Calculations on SrHfO₃ with the perovskite structure ((111) film at 0% biaxial strain, space group Pnma, pseudocubic axes a ≤ b ≤ c) with r2SCAN+rVV10 (remark: this method missed its lab check; r2SCAN+rVV10 missed a lab check of how strain shifts anatase's soft mode) yield a soft-mode share of the ionic permittivity along b of 0.15 and a soft-mode share of the ionic permittivity along c of 0.15.